CCSD(T)//ωB97X-D3(BJ) gives the gas-phase DEA reaction TaH₂Cl + e⁻ → TaHCl + H⁻ (remark: not checked against measurements; a ground state's spin is unsure) a thermochemical threshold energy at 0 K of 2.50 eV. PBE0-D3(BJ)//ωB97X-D3(BJ) predicts that the gas-phase ion-pair formation e⁻ + SnH2Me2 → SnH2Me⁺ + CH3⁻ + e⁻ (remark: not checked against measurements) has a thermochemical threshold energy at 0 K of 10.05 eV. r²SCAN-D4//ωB97X-D3(BJ) predicts that the reaction FeF(CO)₂(g) + e⁻ → FeF(CO)⁻(g) + CO⁺(g) + e⁻ (remark: not checked against measurements; a ground state's spin is unsure) has a thermochemical threshold energy at 0 K of 13.59 eV. CCSD(T)//ωB97X-D3(BJ) gives H-atom loss on electron ionization of gaseous TaH₅ (products: TaH₄⁺ + H + 2 e⁻) (remark: not checked against measurements) a thermochemical threshold energy at 0 K of 10.53 eV.